GGA-PBE run on Al4Ga8C3 in No. 5 finished: mean nearest-neighbour distance of Ga = 2.295 Å, mean nearest-neighbour distance of Al = 2.242 Å
GGA-PBE run on Al10Ga2C3 in C2 finished: mean nearest-neighbour distance of Ga = 2.435 Å, mean nearest-neighbour distance of Al = 2.240 Å